Simulation summary

According to transition-state theory on r2SCAN+rVV10, one NO molecule in phosphosilicate glass (PSG) with P:Si = 1:8 (Si$_{32}$P$_{4}$O$_{74}$ model) (at the bottleneck of a single glass model, ring made of 12 Si, 1 P and 13 O, centered 2.22 Å from the nearest atom of the undeformed glass, closest gas–glass pair O–O at 2.51 Å) (remark: not checked against measurements; the glass is a bond-switching model; the search can miss sites where the gas takes an electron or reacts; uncertain by an order of magnitude or more; a real film may be far more permeable) has a log₁₀[P/(mol m⁻¹ s⁻¹ Pa⁻¹)] (that cell, dilute gas, 25 °C) of -25.3, a log₁₀[P/(mol m⁻¹ s⁻¹ Pa⁻¹)] (that cell, dilute gas, 200 °C) of -21.6, a log₁₀[P/(mol m⁻¹ s⁻¹ Pa⁻¹)] (that cell, dilute gas, 400 °C) of -19.7 and a log₁₀[P/(mol m⁻¹ s⁻¹ Pa⁻¹)] (that cell, dilute gas, 900 °C) of -17.6.

According to DD-PBE0, F_O in amorphous In-Ga-Zn-O (In:Ga:Zn = 5:1:6) (O site originally coordinated by three Zn at 1.94, 1.97 and 2.03 Å and one In at 2.10 Å) (remark: a learned potential made the glass; not checked against measurements; one site in one model) has an incorporation energy of ½F$_{2}$ into the O vacancy (initial charge 0, final charge +1, Fermi energy at the CBM, negative if exothermic) of -4.62 eV and an incorporation energy of ½F$_{2}$ into the O vacancy (initial charge +2, final charge +1, Fermi energy at the CBM, negative if exothermic) of -4.62 eV.

According to transition-state theory on r2SCAN+rVV10, one HCl molecule in Si$_{32}$C$_{16}$O$_{48}$H$_{32}$ model of organosilicate glass (SiCOH) in which one bridge in four is CH$_{2}$ (at the bottleneck of one simulation cell, within a ring of 10 Si, 3 C and 7 O, centered 1.3 Å from the nearest atom of the unperturbed glass, shortest contact H···O 1.71 Å) (remark: not checked against measurements; the glass is a bond-switching model; may hold only below about 10^4 Pa; the top is approximate, as no saddle converged; uncertain by an order of magnitude or more; a real film may be far more permeable) has a log₁₀[P/(mol m⁻¹ s⁻¹ Pa⁻¹)] (that cell, dilute gas, 25 °C) of -35.2.

At the optB88-vdW//rev-vdW-DF2 level, the reaction Ru(cyclo[C(CHCH3)CHCHCHCH])(dmpd)* → Ru(dmpd)* + cyclo[C(CHCH3)CHCHCHCH]* on Ru(0001) (dmpd: 2,4-dimethylpentadienyl) (remark: the same calculation in rev-vdW-DF2 missed its lab check; the barrier may be far too high, as the path may not begin at the reactant's lowest pose) shows an E$_{TS}$ − E$_{IS}$, with the adsorbed reactant as initial state of 0.64 eV.

According to DFT (PBEsol), the band of the C-H stretch of CH3 bonded to N (the 2nd highest in wavenumber of 4 such; one mode per cell) at the reacting site after the step N-H* + Hf(NEtMe)4 → N-Hf(NEtMe)3* + HNEtMe on (0001) face of beta-Si$_{3}$N$_{4}$ carrying 6.0 NH$_{2}$ sites and 6.0 NH sites per nm² (cell area 1.5 nm²) (remark: such values missed their lab check in r2SCAN+rVV10; the product may have lower forms) has a harmonic normal-mode frequency of 2997 cm^-1.

According to DFT (r2SCAN), an extra Co atom in organosilicate glass (SiCOH) with one methyl group to each Si (charge 0, mean over cells) (remark: not checked against measurements; the glass is a bond-switching model; charge or spin leaves the guest in some cells; an electronic state is unsure; a lower path may be missing; a saddle is unconfirmed) has a barrier to diffuse 10 Å from its lowest-energy site of 2.00 eV.

According to PBEsol on r2SCAN geometries, interstitial La in a-SiOₓ with stoichiometry parameter x = 1.5 (charge state 0, averaged over the lowest-energy site in each cell) (remark: not checked against measurements; the glass is a bond-switching model) has an E$_{sol}$ vs. bulk La of 0.08 eV and a solution energy with a gas-phase La atom as reference of -4.67 eV.

According to r2SCAN molecular dynamics, the recoil ejection of N from the surface of ZrN(100) surface without adsorbates (momentum imparted along the outward normal to the topmost atom, N, held to the surface by 5 N-Zr bonds, 0.84 nm² surface cell at 0 K) (remark: not checked against measurements; from the kinematics of one elastic head-on hit from behind, so not a sputtering threshold) has a minimum incident He ion energy to reach the recoil threshold of 13.1 eV, a minimum incident Ne ion energy to reach the recoil threshold of 9.33 eV, a minimum incident Ar ion energy to reach the recoil threshold of 11.7 eV, a minimum incident Kr ion energy to reach the recoil threshold of 18.4 eV, a minimum incident Xe ion energy to reach the recoil threshold of 25.9 eV and a knock-on threshold (incident electron energy) of 54.7 keV.

According to DFT (r2SCAN), an H atom (neighbours Ga at 1.71 Å (which has 2 O), Ga at 1.77 Å (3 O); nearest O at 2.70 and 2.72 Å) at an O vacancy holding one H (charge 0; as H on metal; the missing O was bonded to 2 Ga and 1 Zn; nearest metals Ga at 1.7 Å, Ga at 1.8 Å, Zn at 3.1 Å, Zn at 3.4 Å and In at 3.8 Å) in amorphous InGaZnO4 of low density (5.24 g/cm³) (remark: not checked against measurements; a learned potential made the glass; this form is never the stable one in HSE06) has an isotropic ¹H HFCC of 100 MHz, a principal ¹H hyperfine coupling constant of least magnitude of 96.0 MHz, a ¹H A-tensor principal value (middle by absolute value) of 99.0 MHz and a principal hyperfine parameter A$_{ii}$ of ¹H (largest in magnitude) of 105 MHz.

At the rev-vdW-DF2//r2SCAN+rVV10 level, an inhibitor layer of trichloro(propyl)silane (bound by Si(nPr)Cl3 → SiC3H7Cl2* + Cl*) on bare (100) face of TiN (1.78 nm² supercell) (remark: r2SCAN+rVV10 missed its lab check on layers' densities and losses; its electronic state is in doubt) shows a reaction energy per additional molecule on increasing the coverage from 0 to 0.6 nm⁻² of -2.19 eV, a reaction energy per additional molecule on increasing the coverage from 0.6 to 1.1 nm⁻² of -2.11 eV, a reaction energy per additional molecule on increasing the coverage from 1.1 to 1.7 nm⁻² of -1.93 eV and a reaction energy per additional molecule on increasing the coverage from 1.7 to 2.2 nm⁻² of -1.33 eV.

At the ωB97X-D3(BJ) level, gaseous TaHF2 (name: difluorohydridotantalum) (remark: a ground state's spin is unsure) shows a Hirshfeld charge of the tantalum atom of 0.61 e, a Hirshfeld charge of the hydrogen atom of -0.14 e, a Hirshfeld charge on each F atom of -0.23 e, a net Hirshfeld spin population at the Ta site of 1.93, a net Hirshfeld spin population at the H site of 0.04 and a Hirshfeld atomic spin population of each F of 0.02.

At the ωB97M-V//ωB97X-D3(BJ) level, dissociative electron capture by gaseous SiH$_{3}$(NSi$_{2}$H$_{6}$) to give SiH$_{2}$(NSi$_{2}$H$_{6}$) + H⁻ (remark: not checked against measurements) shows a thermochemical threshold E$_{th}$(0 K) of 3.13 eV.

According to PBE0-D3(BJ), the gas-phase reaction TiCl3(OSiMe3) → TiCl3 + OSiMe3 (remark: not checked against measurements) has a bond dissociation energy at 298 K (as an enthalpy) of 452.4 kJ mol⁻¹ and a ΔrS(298 K, 1 bar) of 165 J/(mol K).

According to r2SCAN+rVV10, an S atom (in O2S; bonded to 2 O) of reacted SO2Cl2 (split into O2S (on Cu) and 2 × Cl (on Cu)) on pristine Cu(111) (1.14 nm⁻² coverage) (remark: other products may be lower) has a S–O bond length of 1.50 Å and a perpendicular height above the outermost heavy atom of the adsorbate-free substrate of 2.9 Å.

According to ωB97M-V//r2SCAN+rVV10, α-cristobalite SiO$_{2}$(101) with 4.9 NH$_{2}$ per nm² and adsorbed NH$_{3}$ (intact molecule, surface coverage 0.61 nm^-2) (remark: not checked against measurements; the surface is metastable, as it has a lower form) has a binding energy to the surface (negative if bound) of -0.41 eV.

At the r2SCAN-D4/SMD//B3LYP-D4 with no outer waters level, the aqueous conversion of [Ge(C3H2O4)2(H2O)2] (octahedral, singlet, ligand bound by 4 carboxyl O) to [Ge(C3H2O4)(C3H3O4)(OH)(H2O)2] (octahedral, singlet, ligand bound by 3 carboxyl O, protonated at carboxyl O) (balanced by liquid water; ligand, in any protonation state: malonate) (remark: not checked against measurements) shows a ΔG° at 25 °C of 2.4 kJ mol⁻¹.

At the PBE0-D3(BJ) level, gaseous SnH2(NHMe2) shows a magnitude of the dipole moment of 4.58 D, a highest occupied molecular orbital (HOMO) energy of -5.57 eV, a computed HOMO-LUMO separation of 4.76 eV, a zero-point vibrational energy of 281.4 kJ mol⁻¹, a standard absolute molar entropy, 298 K of 352 J/(mol K) and an ω of the strongest IR band (harmonic) of 1671 cm^-1.

At the r2SCAN-D4//ωB97X-D3(BJ) level, the gas-phase ion-pair formation e⁻ + SiMe3(StBu) → SiMe3⁺ + StBu⁻ + e⁻ (remark: not checked against measurements) shows a thermochemical threshold E$_{th}$(0 K) of 7.98 eV.

At the r2SCAN+rVV10 level, HfO$_{2}$ doped with 6.25% Mo (cation-site basis) in the polar orthorhombic Pca2_1 phase, with 3.12% cation vacancies (cation-site basis) as charge compensation (fully relaxed, single Hf$_{29}$Mo$_{2}$O$_{64}$ SQS) shows a cell volume normalized per cation site of 32.93 Å^3 and a mean anion polar displacement (fluorite reference) of 0.294 Å.

According to ωB97M-V, the gas-phase reaction ScCl3 + H2O → ScCl2(OH) + HCl (remark: not checked against measurements; the saddle lies below the separated products; the reactants first form a complex; a lower saddle may have been missed; the barrier from the reactants' complex may be much higher) has an enthalpy of activation, ΔH‡, at T = 298 K for a single step, with separated reactants as the zero of enthalpy of -28.7 kJ mol⁻¹, an activation Gibbs energy ΔG‡ at 298 K and 1 bar for a single step, with separated reactants as the zero of energy of 10 kJ mol⁻¹, an activation Gibbs energy ΔG‡ at 500 K and 1 bar for a single step, with separated reactants as the zero of energy of 37 kJ mol⁻¹, an activation Gibbs energy ΔG‡ at 700 K and 1 bar for a single step, with separated reactants as the zero of energy of 64 kJ mol⁻¹ and a ΔS‡ (298 K, 1 bar), one step, relative to separated reactants of -131 J/(mol K).

According to DFT (PBEsol), oxygen as an impurity at the Σ = 11 (113) symmetrical tilt boundary about [1$\bar{1}$0] in b.c.c. molybdenum (with 1.01 solute atoms per square nanometre) (remark: the same calculation in r2SCAN missed its lab check) has a most negative segregation energy among the sites, from the most stable site in bulk Mo (negative = attractive) of -2.40 eV.

According to ωB97M-V//ωB97X-D3(BJ), the gas-phase dissociation GeMe3(O2CH) → GeMe2(O2CH) + CH3 (remark: not checked against measurements) has a BDE at 0 K of 3.49 eV.

According to r2SCAN+rVV10//rev-vdW-DF2, surface-bound CCCC on silicon-terminated tetragonal WSi$_{2}$(112) (remark: the same calculation in rev-vdW-DF2 missed its lab check) has an E$_{f}$ (vs. CH$_{4}$(g), H$_{2}$(g)) of 7.91 eV.

At the LDA on r2SCAN+rVV10 geometries level, neodymium on the lithium sublattice at the 180-degree (11$\bar{2}$0) domain wall in R3c-phase LiNbO$_{3}$ (Y wall, defect charge +2 e, site (0.25, 0.25, 0.25) of the paraelectric rhombohedral parent cell, A$_{wall}$ = 82 Å² per defect) (remark: not checked against measurements; uncorrected for its images' field, which can attract the wall) shows a defect binding energy at the domain wall, where positive values favour binding of 0.119 eV and a magnitude of ΔE between the domains on either side of the wall of 0.002 eV.